1. α-cristobalite SiO2(101) surface with 4.9 single silanol groups per nm², band of the Hf-N stretch of N bonded to two C and Hf (mixed with the skeletal bend at N bonded to two C and Hf; the lower in wavenumber of 2 such; one mode per cell) at the reacting site before the step O-Hf(C5H5)(NMe2)2* → O-HfH(C5H5)(NMe2)* + MeN=CH2 (earlier: HfCp(NMe2)3 binds at O-H and loses NMe2 as HNMe2), 1.6 nm² cell: DFT (PBEsol) (remark: not checked against measurements) infrared intensity (per cell, field normal to the surface) 0.4 km/mol
2. one Ag adatom on the clean monoclinic HfO2(-111) surface: HSE06+D3(BJ)//r2SCAN+rVV10 (remark: the same calculation in r2SCAN+rVV10 missed its lab check on metal adatoms) adsorption energy from the free atom (negative if bound) -0.812 eV